DFT results

Formula, System, Functional, Remark, Result
amorphous indium gallium zinc oxide with an atomic ratio of In:Ga:Zn = 10:1:1, "Ga atom (bonded to 5 O; 2.81 Å from the defect) at interstitial H (charge -1; as a hydroxyl; nearest metals In at 2.6 Å, Ga at 2.6 Å, Ga at 2.8 Å, In at 2.8 Å and In at 3.1 Å)", LAK on r2SCAN geometries, "such values missed their lab check; a learned potential made the glass; it may ionize in a larger cell; metals trap two of the electrons, and in HSE06 such forms are almost never as stable as charge +1; includes a lasting rearrangement of the glass", ⁷¹Ga QCC (C_Q) 14.8 MHz
isolated neutral Fe–In atom pair, "lowest electronic state found, spin-unrestricted", scalar-relativistic r2SCAN, -, spin-squared expectation value ⟨S²⟩ at 1.3 Å 1.04; spin-squared expectation value ⟨S²⟩ at 1.4 Å 1.53; spin-squared expectation value ⟨S²⟩ at 1.5 Å 3.99; spin-squared expectation value ⟨S²⟩ at 1.6 Å 4.00; spin-squared expectation value ⟨S²⟩ at 1.8 Å 4.09; spin-squared expectation value ⟨S²⟩ at 2 Å 3.95
B at the Ir(111)/α-Al2O3(0001) coincidence interface with Al-terminated α-Al2O3, "most stable site, one solute atom per 0.77 nm², matched at 3:1 surface cells, rotated by 30°, Al2O3 strained by -1.1% and -1.1%", DFT-r2SCAN, "an idealized interface, with no sites tried inside the Al2O3", closest B-O separation at the solute atom 1.52 Å; Bader charge of the boron solute 1.76 e; volume of the Voronoi polyhedron around the B solute 7.7 Å³
Al substituting for Sc at the coincidence interface of Al3Sc(111) with two sheets of graphene, "one antisite atom per 0.87 nm², matched at 3:16 surface cells, rotated by 30°, graphene strained by 1.8% and 1.8%", rev-vdW-DF2, "the same calculation in r2SCAN missed its lab check; an idealized interface, with no sites tried inside the graphene", "work-of-separation change per antisite atom, Rice–Wang, Al3Sc fracture surface (embrittling if negative) 0.04 eV"
amorphous SiO2 with 4.1 OH per 100 Å² of surface, "reaction HCOOH → O2CH* + H* (by O-H scission, opening one of the surface's Si-O bonds), 1.45 nm² cell", r2SCAN+rVV10, this method missed its lab check on barriers; a lower path may exist; one patch of a glass that a learned potential made; the slab has a lower form, transition-state energy relative to the adsorbed state 1.19 eV; TS energy relative to separated reactants 0.28 eV
near-interfacial (V_O + F) defect in the a-Al2O3/bixbyite In2O3(001) heterostructure, 1.2 Å into the amorphous Al2O3 from interface 1, DFT-HSE06, one site in one model; a lower structure may be missing; not checked against measurements, "energy of the passivation reaction (products minus reactants), with the atomic chemical potential set by F2 molecules and EF at the centre of the gap of bixbyite In2O3 -3.39 eV; passivation reaction energy (negative if exothermic) from HF, releasing 1/2 H2 (Fermi level at mid-gap of bixbyite In2O3) -0.49 eV"
loss of O⁻ from gaseous IrOBr4⁻ to give IrBr4, -, ωB97M-V//ωB97X-D3(BJ), "not checked against measurements; unsure, as CCSD(T) disagrees; a ground state's spin is unsure", energy of dissociation at 0 K 6.03 eV
bare C54-phase TiSi2(001), "tricarbonyl(trimethylenemethane)ruthenium adsorbed on a full inhibitor layer of (dimethylamino)trimethylsilane (bound by SiMe3(NMe2) → SiC3H9* + C2H6N*; 1.3 per nm²), 1.57 nm² cell", r2SCAN+rVV10, the slab has a lower form, "nearest-neighbour distance from the molecule's O to surface Ti 2.24 Å; vertical position of the precursor's Ru atom relative to the topmost non-hydrogen atom of the unperturbed layer, positive above 1.7 Å; sum of the Bader net atomic charges over the adsorbed molecule -0.13 e"
reactant complex of the gas-phase insertion SiH(N(CH3)2)3 + SiH2 → CH3N(CH3)Si(N(CH3)2)(SiH3)N(CH3)CH3, singlet, PW6B95-D3(BJ)//ωB97X-D3(BJ), not checked against measurements, H − H(separated reactants) at 298 K -124.6 kJ/mol
amorphous indium gallium zinc oxide with an atomic ratio of In:Ga:Zn = 4:1:1, "12 Ga atoms, defect-free, quenched sample 2", HSE06 on r2SCAN geometries, such values missed their lab check; a learned potential made the glass, mean abs(C_Q) of Ga-71 over all sites 16.8 MHz; mean absolute ⁷¹Ga quadrupolar coupling constant C_Q over the 7 sites coordinated by 4 O atoms 17.8 MHz; mean absolute ⁷¹Ga quadrupolar coupling constant C_Q over the 5 sites coordinated by 5 O atoms 15.3 MHz
3C-SiC (F-43m) with N on 3.7% of the Si sites (1.8×10²¹ cm⁻³), "periodic array of neutral dopants, at the undoped r2SCAN lattice, site symmetry 3m, no spin-orbit coupling", TASK on r2SCAN geometries, not checked against measurements; the valence band edge is ill-defined, "theoretical average energy above Ev of the dopant-induced gap band in the majority-spin channel 1.10 eV; theoretical bottom of the majority-spin impurity band in the band gap, measured from the valence band maximum 0.65 eV; theoretical top of the spin-up (majority) in-gap impurity band, referenced to the valence band top 1.43 eV; occupancy of the majority-spin in-gap impurity band 100 %; dopant (N) contribution to the spin-majority defect band in the gap 35 %; contribution from the neighbours of N to the impurity band in the band gap (majority spin) 35 %"
w-AlN, "Mg substituting for Al (Mg_Al), charge -1, atom: N with 3 Al at 1.84 to 1.85 Å and 1 Mg at 2.02 Å, 2.0 Å from the defect", HSE06 ΔSCF on r2SCAN geometries, such values missed their lab check, N 1s core-level shift relative to the perfect crystal -1.20 eV
the reaction IrCp(CO)2(g) + 3/2 Al(CH3)2Cl(g) → IrAl(s) + 1/2 AlCl3(g) + CpH(g) + 3/2 C2H2(g) + 2 CO(g) + 5/2 H2(g), -, ωB97M(2) with measured sublimation enthalpies and rev-vdW-DF2's formation energy of the solid, the same calculation in ωB97M-V missed its lab check, ΔH_rxn(298 K) 4.38 eV
a-InGaZnO4, "Ga atom (bonded to 4 O; 2.56 Å from the defect) at interstitial H (charge -1; as a hydroxyl; nearest metals Zn at 2.5 Å, Ga at 2.6 Å, Ga at 2.6 Å, Zn at 2.7 Å and In at 3.0 Å)", DFT-r2SCAN, "such values missed their lab check; a learned potential made the glass; it may ionize in a larger cell; metals trap two of the electrons, and in HSE06 such forms are almost never as stable as charge +1; includes a lasting rearrangement of the glass", ⁷¹Ga QCC (C_Q) 7.9 MHz; ηQ 0.47
fcc Al, "V_Al-mediated In_Al diffusion, path: the lowest for long-range travel", DFT-PBEsol, this method missed its lab check, "lowest eigenvalue of the saddle-point elastic dipole tensor relative to the orientation-averaged ground state (positive for lattice expansion) -0.3 eV; intermediate principal component of the activation elastic dipole, saddle point minus orientation-averaged ground state (positive if it expands the crystal) 1.1 eV; highest principal value of the activation elastic dipole tensor (saddle point minus orientation-averaged ground state, positive for expansion) 4.9 eV"
isolated neutral Sr–Pt atom pair, "lowest electronic state found, relative to the separate atoms", scalar-relativistic LDA, not checked against measurements, V(r = 0.35 Å) 10017.0 eV; V(r = 0.4 Å) 6897.0 eV; V(r = 0.45 Å) 4845.4 eV; V(r = 0.5 Å) 3432.9 eV; V(r = 0.6 Å) 1833.1 eV; V(r = 0.7 Å) 1059.0 eV